Calculated properties

| Compound | Case | Functional | Remark | Result |
|---|---|---|---|---|
| amorphous In-Ga-Zn-O (In:Ga:Zn = 5:1:6) | O atom (bonded to 3 In and 1 Zn; 2.64 Å from the defect) at interstitial H (charge +1; as a hydroxyl; nearest metals Zn at 2.4 Å, Ga at 2.6 Å, Zn at 2.6 Å, Zn at 2.7 Å and In at 2.8 Å) | DFT (r2SCAN) | such values missed their lab check; a learned potential made the glass | C_Q(¹⁷O) 4.06 MHz; quadrupolar asymmetry 0.55 |
| amorphous Ga-Zn-O with Ga:Zn = 1:2 | O atom (bonded to 4 Zn at 1.96 to 2.06 Å), defect-free, quenched sample 3 | r2SCAN with semicore states | such values missed their lab check; a learned potential made the glass | C_Q(¹⁷O) 2.89 MHz |
| amorphous Ga-Zn oxide (Ga:Zn = 5:1) | O atom (bonded to 3 Ga and 1 Zn at 1.87 to 2.42 Å), defect-free, quenched sample 6 | LAK on r2SCAN geometries | such values missed their lab check; a learned potential made the glass | C_Q(¹⁷O) 4.61 MHz |
| amorphous In-Zn-O with In:Zn = 5:1 | O atom (bonded to 3 In; 3.91 Å from the defect) at interstitial H (charge -1; as H on metal; nearest metals In at 1.8 Å, In at 2.2 Å, In at 2.8 Å, In at 3.0 Å and In at 3.3 Å) | LAK on r2SCAN geometries | such values missed their lab check; a learned potential made the glass; the structure isn't a minimum in HSE06; usually not the lowest form at this charge | C_Q(¹⁷O) 4.49 MHz |
| amorphous In-Ga-Zn oxide (In:Ga:Zn = 1:3:2) | O atom (bonded to 2 Ga and 1 Zn; 3.63 Å from the defect) at an O vacancy holding one H (charge +1; as H on metal; the missing O was bonded to 2 Ga and 1 Zn; nearest metals Ga at 1.8 Å, Zn at 2.0 Å, Ga at 2.8 Å, Zn at 3.3 Å and Ga at 3.5 Å) | LAK on r2SCAN geometries | such values missed their lab check; a learned potential made the glass; includes a lasting rearrangement of the glass | C_Q(¹⁷O) 5.42 MHz |
| amorphous In-Ga-Zn-O (In:Ga:Zn = 3:2:1) | O atom (bonded to 2 In and 1 Zn; 3.50 Å from the defect) at interstitial H (charge -1; as a hydroxyl; nearest metals Zn at 2.2 Å, Zn at 2.4 Å, Zn at 2.5 Å, In at 3.0 Å and In at 3.1 Å) | LAK on r2SCAN geometries | such values missed their lab check; a learned potential made the glass; the structure isn't a minimum in HSE06; it may ionize in a larger cell; metals trap two of the electrons, and in HSE06 such forms are almost never as stable as charge +1 | C_Q(¹⁷O) 4.94 MHz |
| amorphous In-Ga-Zn-O (In:Ga:Zn = 10:1:1) | O atom (bonded to 3 In and 1 Ga; to 2 In and 1 Ga without the defect; 3.77 Å from the defect) at interstitial H (charge +1; as a hydroxyl; nearest metals Ga at 2.4 Å, In at 2.6 Å, In at 2.8 Å, In at 2.9 Å and Zn at 3.2 Å) | HSE06 on r2SCAN geometries | such values missed their lab check; a learned potential made the glass; includes a lasting rearrangement of the glass | C_Q(¹⁷O) -2.90 MHz |
| amorphous In-Ga-Zn-O (In:Ga:Zn = 2:1:1) | O atom (bonded to 3 In and 1 Ga; 3.24 Å from the defect) at an O vacancy holding one H (charge +1; as H on metal; the missing O was bonded to 3 In and 1 Zn; nearest metals In at 2.0 Å, Zn at 2.0 Å, In at 2.3 Å, In at 2.4 Å and Ga at 3.2 Å) | DFT (r2SCAN) | such values missed their lab check; a learned potential made the glass | C_Q(¹⁷O) -1.79 MHz; quadrupolar asymmetry 0.44 |